Simulation summary

crystal  symmetry  case  functional  remark  result
F⁺ elimination from CoFCl⁺ in vacuum to yield CoCl  -  -  ωB97M-V//ωB97X-D3(BJ)  not checked against measurements  ΔE_diss(0 K) 11.50 eV
Ge:Ga (Fd-3m, [Ga] = 6.8×10²⁰ cm⁻³, 1.56% of Ge sites)  -  periodic array of neutral dopants, at the undoped r2SCAN lattice, no spin-orbit coupling, conduction band edge taken at L  TASK on r2SCAN geometries  not checked against measurements  height of the zone-center valley above the bottom of the conduction band in the pure host -0.077 eV; change in Γ-valley energy upon doping, measured from the conduction band edge 0.022 eV; Δ-valley energy at 0.81 Γ–X relative to the CBM (undoped) 0.439 eV; change in E_valley − Ec on doping for the conduction valley at k = 0.81 ΓX -0.015 eV
bare C54-TiSi2(001)  -  C atom (in C8H21N2Si; bonded to 3 H and C; one of 6 alike) of reacted SiH2(NHtBu)2 (split into C8H21N2Si (on Si and Ti) and H (on Si)), coverage 0.64 per nm²  RPBE ΔSCF on r2SCAN+rVV10 geometries  its lab check passed, but had no case like this; the thin slab distorts; the surface is metastable, as it has a lower form; other products may be lower; the hole is probably overscreened in this small cell  binding energy Eb of the carbon 1s level with respect to the Fermi energy after calibration to one experimental line 285.29 eV
reaction Mo(CH3NCH2)(N(CH3)2)3* → Mo(N(CH3)2)3* + CH3NCH2* on Si-terminated tetragonal MoSi2(112)  -  -  RPBE//rev-vdW-DF2  this method puts whole depositions too far uphill  reaction energy at infinite separation of the adsorbed species -1.99 eV
a Si dangling bond (backed by three C) near the interface of Al2O3 on 4H-SiC(0001)  -  0.8 Å into the 4H-SiC from interface 1, the Si face, (0001), of 4H-SiC against Al2O3, total charge 0, reaction: Si• + H2 → Si-H + H  HISS  one path at one site in one model; the same calculation in HSE06 missed its lab check  EIS relative to neutral DB + H2(g) 0.20 eV; saddle-point energy relative to the neutral dangling bond and H2 at infinite separation 0.75 eV; final-state energy relative to the isolated neutral dangling bond and gas-phase H2 0.65 eV; reaction energy from isolated reactants to isolated products 0.56 eV
gaseous Fe(C6H6)⁻  -  quartet, anion of: (benzene)iron  ωB97X-D3(BJ)  a ground state's spin is unsure  Fe–C distance (center to ligand) 2.121 Å
In/Cl co-substituted anatase TiO2 with 2 In on the Ti sublattice and 2 Cl on the O sublattice per 8 f.u.  -  lowest arrangement found, stress-free  LDA  the same calculation in r2SCAN+rVV10 missed its lab check; the anatase cell is probably only metastable; these methods wrongly put other TiO2 phases below rutile  total energy with respect to the rutile phase 71.6 meV per formula unit
θ-TaN(0001), with a full layer of NH in the places of the next N  -  -  r2SCAN+rVV10  the program warned about an electronic state; the slab's magnetism may be an artefact; an idealized termination  vacuum work function 2.89 eV
amorphous InGaZnO4 cooled from the melt at 3 K/ps  -  H atom (neighbours In at 1.77 Å (which has 5 O); nearest O at 2.44 and 2.62 Å) at an O vacancy holding one H (charge 0; as H on metal; the missing O was bonded to 1 In, 1 Ga and 2 Zn; nearest metals Ga at 1.8 Å, Zn at 2.1 Å, In at 2.4 Å, Zn at 2.5 Å and Ga at 3.5 Å)  HSE06 on r2SCAN geometries  not checked against measurements; a learned potential made the glass; it may ionize in a larger cell; this form is never the stable one in HSE06  ¹H Fermi contact hyperfine coupling 57.6 MHz; smallest-magnitude principal value of the ¹H hyperfine tensor 53.7 MHz; principal hyperfine parameter Aii of ¹H (second largest in magnitude) 54.5 MHz; A_max(¹H) (hyperfine principal value of largest magnitude) 64.7 MHz
gas-phase ion-pair formation e⁻ + TeCl(NEtMe) → TeCl⁻ + NEtMe⁺ (rearranged) + e⁻  -  -  r2SCAN-D4//ωB97X-D3(BJ)  not checked against measurements  thermodynamic energy threshold E_thr at 0 K 4.90 eV
hydrogenated amorphous silicon carbonitride (SiCN:H) with 39% H (modelled as Si36N22C28H54)  -  reaction Si-H + H2 → Si-H + H2 of one molecule with one Si-H bond, at one 1.48 Å bond picked as typical, with the attacked Si bonded to 1 H, 1 N and 2 C, and the leaving H to 1 Si  transition-state theory on r2SCAN+rVV10  not checked against measurements; the glass is a bond-switching model; other bonds change too; no tunnelling or back reaction  common logarithm of the preexponential factor A in s⁻¹ (T = 25 °C, zero-point contribution included) 10.1; log₁₀ of the elementary-step rate constant in s⁻¹ once the molecule has reached the bond, at 400 °C -9.9; log10(r/s⁻¹) for the per-bond rate r at 400 °C and an equilibrium gas pressure of 1 bar -12.6; common logarithm of the preexponential factor A in s⁻¹ (T = 400 °C, zero-point contribution included) 10.0; log₁₀ of the elementary-step rate constant in s⁻¹ once the molecule has reached the bond, at 900 °C -1.6; log10(r/s⁻¹) for the per-bond rate r at 900 °C and an equilibrium gas pressure of 1 bar -4.4
splitting of surface-bound N2H4 into surface-bound NH2NH and H on the ruthenium (0001) surface already carrying 1.3 ethylcyclopentadienyl ligands per square nanometer  -  1.59 nm² cell  optB88-vdW//rev-vdW-DF2  not checked against measurements  reaction energy at infinite separation of the adsorbed species -0.68 eV
amorphous Ga-Zn oxide (Ga:Zn = 1:2)  -  O atom (neighbours Ga at 1.83 Å (which has 3 O), Zn at 1.92 Å (4 O), Zn at 1.97 Å (4 O); 3.63 Å from the defect) at an O vacancy holding one H (charge 0; as H on metal; the missing O was bonded to 1 Ga and 3 Zn; nearest metals Ga at 2.0 Å, Zn at 2.0 Å, Zn at 2.3 Å, Zn at 2.6 Å and Ga at 3.5 Å)  r2SCAN  a learned potential made the glass; this form is never the stable one in HSE06  integrated s spin density within the atom's PAW sphere 0.008 electrons; p-electron spin moment of the atom within its PAW sphere 0.065 electrons
TlCu6S4  I4/mmm  r2SCAN structure  LAK + Boltzmann transport with a constant mean free path  not checked against measurements  orbital MR (B ⊥ I, Bλ = 100 T nm, three-axis average) 2.9 %; orbital MR (B ⊥ I, Bλ = 1000 T nm, three-axis average) 93 %; longitudinal orbital MR (three-axis average, field × mean free path = 100 T nm) 0.93 %; longitudinal orbital MR (three-axis average, field × mean free path = 1000 T nm) 24 %
H out-diffusion at the Rh(111) surface  -  1.8 H atoms/nm², from its most stable site 2.15 to 4.3 Å deep to that up to 2.15 Å deep, no tunneling  r2SCAN+rVV10 + harmonic transition-state theory on rescaled rev-vdW-DF2 geometries and vibrations  the slab may have a lower magnetic state  lg(k/s⁻¹) at 200 °C 6.8; lg(k/s⁻¹) at 300 °C 7.8; lg(k/s⁻¹) at 400 °C 8.6
gas-phase ligand exchange SiH2Cl2 + SiH2Cl2 → SiHCl3 + SiH3Cl  -  -  transition-state theory with Eckart tunneling on ωB97M-V//ωB97X-D3(BJ)  not checked against measurements  log10 of the high-pressure-limit rate constant (cm³ molecule⁻¹ s⁻¹) at 100 °C -38.8; log10 of the high-pressure-limit rate constant (cm³ molecule⁻¹ s⁻¹) at 200 °C -33.6; log10 of the high-pressure-limit rate constant (cm³ molecule⁻¹ s⁻¹) at 300 °C -30.2; log10 of the high-pressure-limit rate constant (cm³ molecule⁻¹ s⁻¹) at 400 °C -27.8
substitutional nitrogen impurity (N_O) in an amorphous oxide of In and Ga in the atomic ratio 1:5  -  at an O site originally bonded to Ga at 1.89 Å, Ga at 1.93 Å, Ga at 2.06 Å, Ga at 2.28 Å  HSE06  a learned potential made the glass; not checked against measurements, and a related check on crystals missed; a single hole may be bound too weakly; one site in one model; includes a lasting rearrangement of the glass  (1+/0) defect level below the bottom of the conduction band 1.51 eV; (1+/0) defect level above the top of the valence band 1.64 eV
Hf0.5Zr0.5O2:(Ge,Ti) in the polar Pca2₁ phase, on 3.12% and 3.12% of cation sites respectively  -  stress-free, one quasi-random Hf15Zr15GeTiO64 cell  r2SCAN+rVV10  -  volume/cation 33.34 Å^3; average anion off-centring along the polar direction, relative to the fluorite sites 0.261 Å
perovskite SrTiO3 with 1 Mg for Ti and 2 Nb for Ti in 8 formula units  -  lowest arrangement found, stress-free, space group P1  r2SCAN+rVV10  not checked against measurements; its symmetry isn't settled  effective co-ordination number of magnesium 6; Δr_max(Mg) from the ideal site 0.02 Å; mean niobium–ligand distance 1.974 Å; minimum Nb bond distance d_min 1.926 Å; effective co-ordination number of niobium 5.9; Δr_max(Nb) from the ideal site 0.02 Å
an isolated pair of neutral Xe and Ir atoms  -  lowest electronic state found  scalar-relativistic r2SCAN  -  highest occupied molecular orbital energy at a separation of 0.4 Å -3.81 eV; highest occupied molecular orbital energy at a separation of 0.45 Å -2.80 eV; highest occupied molecular orbital energy at a separation of 0.5 Å -2.57 eV; highest occupied molecular orbital energy at a separation of 0.6 Å -3.15 eV; highest occupied molecular orbital energy at a separation of 0.7 Å -2.84 eV; highest occupied molecular orbital energy at a separation of 0.8 Å -1.43 eV
clean TiN(100) surface  -  F atom (bonded to Ti of the surface) of adsorbed atomic F, coverage 0.86 per nm²  r2SCAN on r2SCAN+rVV10 geometries  -  F Bader charge (ground state) -0.70 e; atoms-in-molecules (AIM) charge on F with the core vacancy present and its charge counted -0.01 e; Bader electron gain ΔN of the adsorbate in response to core ionization (overestimates the transferred charge) 0.31
second intermediate in the aqueous cleavage of the Ge-N bond of Ge(OH)3-NHGe(OH)3 (a cluster model of the oxidised surface of a nitride of Ge) by OH⁻  -  3 further explicit waters, etchant at 1 mol/L, associative path; at this point: adduct  ωB97M-V/SMD//B3LYP-D4  -  Ge–N(leaving group) Wiberg bond index 0.43; partial charge on the central Ge from IAO population analysis 1.69 e; IAO charge on the leaving N -0.90 e
clean Si(001)-2×1 with −3.0% in-plane biaxial strain  -  reaction PH3(g) → PH2* + H* (dissociative adsorption) at the two atoms of one dimer (bare Si and bare Si), 2.22 nm² cell  r2SCAN+rVV10  -  d_P-Si (new bond, final state) 2.27 Å; d_H-Si (new bond, final state) 1.49 Å
gas-phase dissociative electron attachment e⁻ + Ga(NMe2) → Ga + NMe2⁻  -  -  CCSD(T)//ωB97X-D3(BJ)  not checked against measurements  thermodynamic energy threshold E_thr at 0 K 2.67 eV
amorphous HfO2 with 6.7 OH/nm²  -  reaction Hf(NMe2)4 → HfC8H24N4(H)* (in which the surface's O-H bond parts, with what it took from the surface in brackets; Hf(NMe2)4 = tetrakis(dimethylamido)hafnium) at a full inhibitor layer of (diethylamino)trimethylsilane (bound by SiMe3(NEt2) + H* → SiC3H9* + C4H11N; 2.5 per nm²), 1.19 nm² cell, gas at 10 Pa  transition-state theory on HSE06-D3(BJ)//r2SCAN+rVV10  not checked against measurements; a product has no bond to the surface, and might desorb; one patch of a glass that a learned potential made; the product can fall back, so it assumes a further step that takes 1 s; with estimated vibrations  log10 of net reaction events per site per second at 150 °C, disregarding competing reactions -13.1; log10 of net reaction events per site per second at 250 °C, disregarding competing reactions -14.6; log10 of net reaction events per site per second at 350 °C, disregarding competing reactions -15.6
α-In2Se3 vdW bilayer stacked AcBbA BcCaB with fourfold coordination in the two inner cation planes  -  at -1% biaxial strain, sites lettered from the bottom, anions in capitals  r2SCAN+rVV10  not checked against measurements; a layer's own planes slip at some shifts, so it may keep its form only by symmetry  interlayer gap Δz between the interfacial atomic planes 3.156 Å; potential step (top vacuum minus bottom vacuum) -3.6 mV; rigid-layer shear mode frequency 11.4 1/cm; ω_LBM (rigid layers) 20.8 1/cm; atom-averaged electrostatic potential of the upper layer minus that of the lower layer -4.4 mV; interlayer charge transfer (electrons moved from the lower to the upper layer) 0.37 ×10¹² cm⁻²
Y2MgGe2  P4/mbm  r2SCAN structure  r2SCAN+SOC + Boltzmann transport with a constant mean free path  the same calculation in r2SCAN missed its lab check  ordinary Hall effect (OHE) coefficient in a weak a-axis magnetic field at 295 K (negative for electrons) -3.26 ×10⁻¹⁰ m³/C; low-field ordinary Hall coefficient RH at 295 K for B ∥ c 19.1 ×10⁻¹⁰ m³/C; orientation-averaged normal Hall coefficient at 295 K (low field, negative for n-type conduction) 4.20 ×10⁻¹⁰ m³/C
isolated Rh⁰–W⁰ atom pair  -  lowest electronic state found, head-on collision, by centre-of-mass energy  scalar-relativistic CCSD(T)  not checked against measurements  r_min at 1000 eV 0.720 Å; r_min at 3000 eV 0.531 Å
the gas-phase reaction SiCl(CH3)3 + Si(CH3)(OSiH3)3 → Si(CH3)4 + SiCl(OSiH3)3  -  second reactant: a molecular model of a methyl; surface modeled: a low-k organosilicate  ωB97X-D3(BJ)  another of the model's groups binds in the highest saddle, which may lie too low  S(TS) − ΣS(isolated starting reactants) at 298 K and 1 bar for step 2 of 2 on the singlet path -188.5 J/(mol K); ΔZPVE (TS minus isolated reactants, singlet PES, step 2 of 2) 2.8 kJ mol⁻¹
interstitial H near the interface of nitrided SiO2 on 4H-SiC(11-20)  -  1.5 Å into the 4H-SiC from interface 2, bonded to 1 N at charge +1, bonded to 2 Si at charge -1  HISS  one site in one model; a metastable level in HSE06; its depth differs with its charge; the same calculation in HSE06 missed its lab check  E(0/-1) − EV in terms of the 4H-SiC valence band edge 2.53 eV
NiSi  Pnma  unsupported Ø 1.5 nm nanowire with [100] axial orientation, made, 76 atoms per repeat, as Ni38Si38, 300 K, current along the wire  RPBE on rescaled r2SCAN geometries  not checked against measurements; the k-mesh may miscount a channel  conductance in the ballistic limit (Fermi energy shifted by -0.2 eV) 7.93 G₀; conductance in the ballistic limit (Fermi energy shifted by -0.1 eV) 8.50 G₀; conductance in the ballistic limit (Fermi energy shifted by +0.1 eV) 8.73 G₀; conductance in the ballistic limit (Fermi energy shifted by +0.2 eV) 8.00 G₀
interstitial H in amorphous In-Ga-Zn-O with an In:Ga:Zn atomic ratio of 2:2:1  -  charge -1, as a hydroxyl whose O is bonded to Zn at 1.99 Å, Ga at 2.05 Å, In at 2.24 Å, with the next O 1.77 Å from H  r2SCAN  a learned potential made the glass; this method's wavenumbers just missed their lab check  harmonic O–H stretch wavenumber 3406 1/cm; length of the O–H bond 0.977 Å; Bader net charge on hydrogen 0.58 e